- Ru(C$_{2}$H$_{8}$N$_{2}$)(H$_{2}$O)$_{4}$²⁺ (aq), octahedral, singlet, ligand bound by 2 amine N; ligand, in any protonation state: ethylenediamine: ωB97M-V/SMD//B3LYP-D4 with no outer waters Ru partial atomic charge (IAO) 0.82 e, intrinsic atomic orbital charge on the ethylenediamine ligand 0.54 e, average intrinsic atomic orbital (IAO) charge per coordinated water molecule 0.16 e, max q$_{IAO}$(H) 0.434 e